DFT results

hydroxylated monoclinic HfO2(-111), with 2.3 terminal OH and 2.3 bridging OH per nm², surface O atom (bonded to 2 Hf, and to Hf of the adsorbate; 0.6 Å below the adsorbate-free surface's top heavy atom) beside the adsorbed product of the step O-H* + O-Hf(OH)3* → (O)2Hf(OH)2* + H2O (earlier: HfCl4 binds at O-H and loses Cl as HCl, then H2O replaces the grafted group's Cl with OH, releasing HCl (three times)), coverage 0.76 per nm² by r2SCAN+rVV10 (remark: the product may have lower forms) -> shortest O–Hf bond 2.07 angstrom, longest O–Hf bond length 2.26 angstrom, O–Hf bond length to the adsorbate 1.93 angstrom